DFT results

| formula | symmetry | theory | remark | ΔHf [eV per atom] | measured |
|---|---|---|---|---|---|
| orthorhombic molybdenum hemicarbide | - | DFT (PBE) | doubtful: it includes the strain energy of another functional's geometry | -0.2 | formation enthalpy -52.3 kJ/mol (orthorhombic, 298 K) |
| BaPbNb2O6 | P4/mmm | DFT (r2SCAN) | - | -2.6 | - |
| InSbSeTe2 | Imm2 | rev-vdW-DF2 | - | -0.2 | - |
| Nb2PbS | Imm2 | SevenNet-0 (machine-learned potential) | - | -0.3 | - |
| bismuth orthoniobate | I-4m2 | RPBE | doubtful: it includes the strain energy of another functional's geometry | -1.8 | - |
| Fe2MnNi9 | Cmmm | MACE-MPA-0 (machine-learned potential) | - | -0.1 | - |
| ScGe2SbS5 | P3m1 | rev-vdW-DF2 | - | -0.8 | - |
| Ba3Zr2S7 | I4/mmm | DFT-LDA | doubtful: it includes the strain energy of another functional's geometry | -2.0 | - |
| CdZnSSe | P3m1 | PET-MAD-S 1.6+D3(BJ) (machine-learned potential) | - | -0.8 | - |
| alpha-Na2MgPb | - | TPSS | - | -0.1 | - |
| TaNb2C3 | Amm2 | DFT (PBEsol) | - | -0.2 | - |
| In2GaAlN4 | I-42m | DFT (PBE) | - | -0.4 | - |
| TaSiC2 | P-4m2 | DFT (r2SCAN) | doubtful: it includes the strain energy of another functional's geometry | 0.1 | - |
| In3As2Sb | P3m1 | DFT (r2SCAN) | - | -0.3 | - |
| Ga5AlN6 | Cm | DFT (r2SCAN) | doubtful: it includes the strain energy of another functional's geometry | -0.8 | - |
| B1 carborundum | - | MACE-MPA-0 (machine-learned potential) | - | 0.5 | SiC (phase not stated): formation enthalpy -0.338 eV/atom (298 K) |
| IrCo2Si6 | P-3m1 | MACE-MPA-0 (machine-learned potential) | - | -0.5 | - |
| Ta2W2MoN5 | C2 | DFT (PBE) | doubtful: it includes the strain energy of another functional's geometry | -0.6 | - |
| Pb2HfTiO6 | P4/mmm | DFT (PBE) | - | -2.4 | - |
| half-Heusler LuNiSb | F-43m | DFT (PBEsol) | - | -0.9 | - |
| TaV3Si3Ge | Pm | PET-MAD-S 1.6 (machine-learned potential) | doubtful: it relaxed to a cell whose proportions differ from the given one's by over 8% | -0.2 | - |
| H2Cd2SiO5 | Imm2 | revTPSS | doubtful: it includes the strain energy of another functional's geometry | -1.5 | - |
| NaCsSe | P4/nmm | PET-MAD-S 1.6 (machine-learned potential) | - | -1.0 | - |
| Y6AlGaN8 | C2/m | SevenNet-l3i5 (machine-learned potential) | - | -1.3 | - |